Calculated properties

Calculations on low-density amorphous InGaZnO₄ (mass density 4.75 g/cm³) containing an O_i defect (at a site where it rests at charge 0 as a peroxide ion, with O bonded to Ga at 1.90 Å, In at 2.28 Å, and O bonded to Zn at 2.15 Å, In at 2.25 Å, In at 2.26 Å) with HISS (remark: a learned potential made the glass; not checked against measurements, and a related check on crystals missed; a single hole may be bound too weakly; one site in one model; includes a lasting rearrangement of the glass) yield a trap depth Ec − Et (-/2-) of 1.86 eV and a trap level Et − Ev (-/2-) of 1.60 eV.